Calculated properties

According to PBE0-D3(BJ)/SMD//B3LYP-D4 with no outer waters, the aqueous equilibrium [Ge(C2O4)(OH)3(H2O)]⁻ + C2H2O4 ⇌ [Ge(C2O4)2(OH)(H2O)]⁻ + 2 H2O (ligand, in any protonation state: oxalate) (remark: not checked against measurements, and ωB97M-V/SMD's mean absolute error on binding constants is 9.3 log units) has a log K at 25 °C of 9.2.
At the ωB97M-V/SMD//B3LYP-D4 with 12 explicit outer waters level, the aqueous conversion of [WO2(OH)2(H2O)2] and C7H6O3 into [WO(C7H4O3)(OH)2(H2O)] with elimination of 2 H2O (ligand, in any protonation state: salicylate) (remark: not checked against measurements, and ωB97M-V/SMD's mean absolute error on binding constants is 2.5 log units) shows a log K at 25 °C of 2.3 and a standard Gibbs free energy change for the reaction at 25 °C of -13.3 kJ/mol.